Calculated properties

r²SCAN+rVV10 gives the Mössbauer hyperfine parameters of 99Ru in Ru(CO)3(BF4)2·3H2O (space group R-3, No. 148) an isomer shift against Ru metal (Ru) of -0.09 mm/s, a quadrupole coupling (Ru) of 0.09 mm/s, a field gradient Vzz (Ru) of 1.22 ×10²¹ V/m² and a field gradient's asymmetry (Ru) of 0.00.
DFT (r2SCAN) gives the 99Ru Mössbauer spectrum of KRuAsO6 (space group P312) an isomer shift against Ru metal (Ru) of 0.29 mm/s, a quadrupole coupling (Ru) of -3.02 mm/s, a field gradient Vzz (Ru) of -39.0 ×10²¹ V/m² and a field gradient's asymmetry (Ru) of 0.00.
DFT (r2SCAN) gives the Mössbauer hyperfine parameters of 99Ru in PtRu3Y2 (space group R-3m, No. 166) an isomer shift against Ru metal (Ru) of 0.09 mm/s, a quadrupole coupling (Ru) of 0.33 mm/s, a field gradient Vzz (Ru) of 4.29 ×10²¹ V/m² and a field gradient's asymmetry (Ru) of 0.48.
DFT (r2SCAN) predicts that the Mössbauer hyperfine parameters of 99Ru in RuFe3 (space group P4/mmm, No. 123) has an isomer shift against Ru metal (Ru) of -0.11 mm/s, a quadrupole coupling (Ru) of -0.36 mm/s, a field gradient Vzz (Ru) of -4.62 ×10²¹ V/m² and a field gradient's asymmetry (Ru) of 0.00.
DFT (r2SCAN) predicts that the Mössbauer hyperfine parameters of 99Ru in RhRuV2 (space group Amm2, No. 38) has an isomer shift against Ru metal (Ru) of 0.07 mm/s, a quadrupole coupling (Ru) of 0.14 mm/s, a field gradient Vzz (Ru) of 1.81 ×10²¹ V/m² and a field gradient's asymmetry (Ru) of 0.98.
DFT (r2SCAN) gives the Mössbauer hyperfine parameters of 99Ru in InZn2RuBa (space group P4/mmm, No. 123) an isomer shift against Ru metal (Ru) of -0.35 mm/s and a quadrupole coupling (Ru) of 0.06 mm/s.
DFT (r2SCAN) predicts that the Mössbauer hyperfine parameters of 99Ru in Ru2YCe2 (space group C2/c, No. 15) has an isomer shift against Ru metal (Ru) of -0.08 mm/s, a quadrupole coupling (Ru) of 1.18 mm/s, a field gradient Vzz (Ru) of 15.3 ×10²¹ V/m² and a field gradient's asymmetry (Ru) of 0.84.
DFT (r2SCAN) gives the Mössbauer hyperfine parameters of 99Ru in ZnRuSc2 (space group Fm-3m, No. 225) an isomer shift against Ru metal (Ru) of 0.12 mm/s and a quadrupole coupling (Ru) of 0.00 mm/s.
DFT (r2SCAN) gives the Mössbauer hyperfine parameters of 99Ru in Ru2InSr6O12 (space group C2/m, No. 12) an isomer shift against Ru metal (Ru) of -0.10 mm/s, a quadrupole coupling (Ru) of 0.37 mm/s, a field gradient Vzz (Ru) of 4.74 ×10²¹ V/m² and a field gradient's asymmetry (Ru) of 0.54.
DFT (r2SCAN) gives the Mössbauer hyperfine parameters of 99Ru in Zn8RuY3 (space group R3m, No. 160) an isomer shift against Ru metal (Ru) of -0.68 mm/s, a quadrupole coupling (Ru) of -0.01 mm/s, a field gradient Vzz (Ru) of -0.101 ×10²¹ V/m² and a field gradient's asymmetry (Ru) of 0.00.
DFT (r2SCAN) gives the Mössbauer hyperfine parameters of 99Ru in RuTi4 (space group R-3m, No. 166) an isomer shift against Ru metal (Ru) of 0.18 mm/s, a quadrupole coupling (Ru) of 0.18 mm/s, a field gradient Vzz (Ru) of 2.33 ×10²¹ V/m² and a field gradient's asymmetry (Ru) of 0.00.
r²SCAN+rVV10 predicts that the Mössbauer hyperfine parameters of 99Ru in RuCu2Cl6 (space group R-3, No. 148) has an isomer shift against Ru metal (Ru) of -0.56 mm/s, a quadrupole coupling (Ru) of 0.38 mm/s, a field gradient Vzz (Ru) of 4.90 ×10²¹ V/m² and a field gradient's asymmetry (Ru) of 0.00.
DFT (r2SCAN) gives the Mössbauer hyperfine parameters of 99Ru in In4PtRuSr2 (space group Amm2, No. 38) an isomer shift against Ru metal (Ru) of -0.45 mm/s, a quadrupole coupling (Ru) of -0.35 mm/s, a field gradient Vzz (Ru) of -4.58 ×10²¹ V/m² and a field gradient's asymmetry (Ru) of 0.39.
DFT (r2SCAN) predicts that the Mössbauer hyperfine parameters of 99Ru in In5RuY3 (space group P-62m, No. 189) has an isomer shift against Ru metal (Ru) of -0.40 mm/s, a quadrupole coupling (Ru) of -0.20 mm/s, a field gradient Vzz (Ru) of -2.53 ×10²¹ V/m² and a field gradient's asymmetry (Ru) of 0.00.
DFT (r2SCAN) gives the Mössbauer hyperfine parameters of 99Ru in Ir3RuLa2P4 (space group P-4m2, No. 115) an isomer shift against Ru metal (Ru) of -0.56 mm/s, a quadrupole coupling (Ru) of -0.44 mm/s, a field gradient Vzz (Ru) of -5.68 ×10²¹ V/m² and a field gradient's asymmetry (Ru) of 0.00.
DFT (r2SCAN) gives the Mössbauer hyperfine parameters of 99Ru in Ru4ZrY (space group F-43m, No. 216) an isomer shift against Ru metal (Ru) of 0.16 mm/s, a quadrupole coupling (Ru) of -0.23 mm/s, a field gradient Vzz (Ru) of -2.91 ×10²¹ V/m² and a field gradient's asymmetry (Ru) of 0.00.
DFT (r2SCAN) predicts that the 99Ru Mössbauer spectrum of Zr6RuBi2 (space group P-62m) has an isomer shift against Ru metal (Ru) of 0.30 mm/s, a quadrupole coupling (Ru) of 1.33 mm/s, a field gradient Vzz (Ru) of 17.1 ×10²¹ V/m² and a field gradient's asymmetry (Ru) of 0.00.
DFT (r2SCAN) gives the 99Ru Mössbauer spectrum of VRuRhGa (space group F-43m) an isomer shift against Ru metal (Ru) of -0.37 mm/s and a quadrupole coupling (Ru) of 0.00 mm/s.
DFT (r2SCAN) gives the Mössbauer hyperfine parameters of 99Ru in RuULiO6 (space group P-31c, No. 163) an isomer shift against Ru metal (Ru) of 0.06 mm/s, a quadrupole coupling (Ru) of -0.07 mm/s, a field gradient Vzz (Ru) of -0.87 ×10²¹ V/m² and a field gradient's asymmetry (Ru) of 0.00.
DFT (r2SCAN) predicts that the Mössbauer hyperfine parameters of 99Ru in GaRuEu (space group P4/nmm, No. 129) has an isomer shift against Ru metal (Ru) of -0.47 mm/s, a quadrupole coupling (Ru) of 0.67 mm/s, a field gradient Vzz (Ru) of 8.68 ×10²¹ V/m² and a field gradient's asymmetry (Ru) of 0.00.
DFT (r2SCAN) gives the Mössbauer hyperfine parameters of 99Ru in RuMnVSi (space group F-43m, No. 216) an isomer shift against Ru metal (Ru) of -0.15 mm/s and a quadrupole coupling (Ru) of 0.00 mm/s.
DFT (r2SCAN) gives the Mössbauer hyperfine parameters of 99Ru in Ga4IrRu2Sr (space group R-3m, No. 166) an isomer shift against Ru metal (Ru) of -0.52 mm/s, a quadrupole coupling (Ru) of 0.08 mm/s, a field gradient Vzz (Ru) of 1.09 ×10²¹ V/m² and a field gradient's asymmetry (Ru) of 0.00.
DFT (r2SCAN) gives the 99Ru Mössbauer spectrum of Sc2RuGa3 (space group R-3m) an isomer shift against Ru metal (Ru) of -0.40 mm/s, a quadrupole coupling (Ru) of 0.29 mm/s, a field gradient Vzz (Ru) of 3.77 ×10²¹ V/m² and a field gradient's asymmetry (Ru) of 0.00.
DFT (r2SCAN) predicts that the Mössbauer hyperfine parameters of 99Ru in Ru2MnSc (space group P4/mmm, No. 123) has an isomer shift against Ru metal (Ru) of -0.13 mm/s, a quadrupole coupling (Ru) of -0.17 mm/s, a field gradient Vzz (Ru) of -2.20 ×10²¹ V/m² and a field gradient's asymmetry (Ru) of 0.84.
DFT (r2SCAN) predicts that the Mössbauer hyperfine parameters of 99Ru in RuCoMgP2 (space group I-4m2, No. 119) has an isomer shift against Ru metal (Ru) of -0.31 mm/s, a quadrupole coupling (Ru) of -0.15 mm/s, a field gradient Vzz (Ru) of -1.88 ×10²¹ V/m² and a field gradient's asymmetry (Ru) of 0.00.
DFT (r2SCAN) gives the 99Ru Mössbauer spectrum of ScCoRuSn (space group F-43m) an isomer shift against Ru metal (Ru) of -0.48 mm/s, a quadrupole coupling (Ru) of 0.06 mm/s, a field gradient Vzz (Ru) of 0.74 ×10²¹ V/m² and a field gradient's asymmetry (Ru) of 0.00.
DFT (r2SCAN) gives the Mössbauer hyperfine parameters of 99Ru in Pt7Ru (space group Fm-3m, No. 225) an isomer shift against Ru metal (Ru) of -0.42 mm/s.
DFT (r2SCAN) predicts that the 99Ru Mössbauer spectrum of SrY2Ru (space group P4/mmm) has an isomer shift against Ru metal (Ru) of -0.02 mm/s, a quadrupole coupling (Ru) of 0.28 mm/s, a field gradient Vzz (Ru) of 3.64 ×10²¹ V/m² and a field gradient's asymmetry (Ru) of 0.00.
DFT (r2SCAN) predicts that the 99Ru Mössbauer spectrum of Zr4RuN2 (space group Cmcm) has an isomer shift against Ru metal (Ru) of 0.19 mm/s, a quadrupole coupling (Ru) of -0.90 mm/s, a field gradient Vzz (Ru) of -11.6 ×10²¹ V/m² and a field gradient's asymmetry (Ru) of 0.63.
DFT (r2SCAN) predicts that the 99Ru Mössbauer spectrum of Th2RuIr3Si4 (space group P-4m2) has an isomer shift against Ru metal (Ru) of -0.31 mm/s, a quadrupole coupling (Ru) of 0.29 mm/s, a field gradient Vzz (Ru) of 3.78 ×10²¹ V/m² and a field gradient's asymmetry (Ru) of 0.00.
DFT (r2SCAN) predicts that the 99Ru Mössbauer spectrum of HfRu4Zn2Ge (space group P4/mmm) has an isomer shift against Ru metal (Ru) of -0.47 mm/s, a quadrupole coupling (Ru) of -0.16 mm/s, a field gradient Vzz (Ru) of -2.09 ×10²¹ V/m² and a field gradient's asymmetry (Ru) of 0.42.
DFT (r2SCAN) predicts that the 99Ru Mössbauer spectrum of Sc4Ru2RhIn (space group R-3m) has an isomer shift against Ru metal (Ru) of -0.08 mm/s, a quadrupole coupling (Ru) of -0.22 mm/s, a field gradient Vzz (Ru) of -2.82 ×10²¹ V/m² and a field gradient's asymmetry (Ru) of 0.00.